We ran WC on Cr3 N1 Pt1 (space group R-3m) (remark: not the ground state; doubtful) and found that its DOS within ~0.4 eV of EF is 1.273 states/eV per atom.
We ran PBEsol on the Ti_Cd defect in wurtzite cadmium sulphide (space group P63mc) (25% Ti) and found that its total magnetic moment per cell is 1.959 μB and its largest local magnetic moment (spin contribution) is 1.376 μB.